Within r²SCAN, Sb substituting for Nb (8-fold site) in Nb5Si3 (P63/mcm) (1 in 20) is found to have a substitution energy of 3.78 eV. rhombohedral F₆MgSn (R-3, rhombohedral) was studied in DSH, where its calculated largest E_g near the Fermi energy equals 12.35 eV and its calculated ε(lowest unoccupied) − ε(highest occupied) equals 12.35 eV. A (001) film of Au₄In₃Pd₂ (approximately 8 Å thick, indexed in the unit cell of the ordered structure) was studied in sX-LDA, where its calculated band gap equals 0.00 eV. A neutral Mo vacancy (VMo) (site 3 of 5) in orthorhombic Mo₁₁W (Immm, orthorhombic) (periodic cell with 24 atoms) was studied in HSEsol, where its electronic density of states near the Fermi level (within about 0.4 eV) equals 0.529 states/eV per atom. A neutral Se antisite on the Te site (SeTe) (site 4 of 5) in monoclinic SeTe₅Zn₆ (Cm, monoclinic) (periodic cell with 36 atoms) was studied in r²SCAN, where its average outward movement of the atoms coordinating the defect site equals -0.133 Å and its largest displacement magnitude among host-lattice atoms equals 0.139 Å. Substitutional Pt on the Cu site (PtCu) in stannite Cu₂GeSe₄Zn (I-42m, tetragonal) (on 1 of 8 sublattice sites) was studied in r²SCAN, where its a equals 5.577 Å, its c-axis lattice parameter equals 11.31 Å, its average distance from the dopant site to its 4 nearest neighbors equals 2.455 Å and its change in average atomic volume equals 0.993 %. Substitutional Sn on the Mg site (SnMg) in rhombohedral AlAu₄MgSc₂ (R-3m, rhombohedral) (on 1 of 4 sublattice sites) was studied in HSE06, where its electronic density of states near the Fermi level (within about 0.4 eV) equals 0.362 states/eV per atom. Within HSE06, monoclinic Cd₂CuGaS₃Te (Cm, monoclinic) is found to have an average distance from Te to its 4 nearest neighbors of 2.687 Å and an average distance from S to its 4 nearest neighbors of 2.458 Å. Substitutional Zn on the Pd site (ZnPd) (next to 4 Ag and 8 Pd) in orthorhombic AgPd₃ (Cmmm, orthorhombic) (on 1 of 27 sublattice sites) was studied in GGA-PBEsol, where its electronic density of states near the Fermi level (within about 0.4 eV) equals 1.002 states/eV per atom. monoclinic LaPbRuSi (P2₁/m, monoclinic) was studied in PET-OMat-S (machine-learned potential), where its cell volume per atom equals 22.7 A^3/atom. Within GGA-PBEsol, the (110) surface plane of tetragonal NTa (I4₁md, tetragonal) (17.4 Å slab) is found to have an IP of 3.19 eV. Within r²SCAN, the (010) surface of Cd5SSeTe3 (Cm) (8.9 Å film) is found to have an electron affinity of 3.90 eV.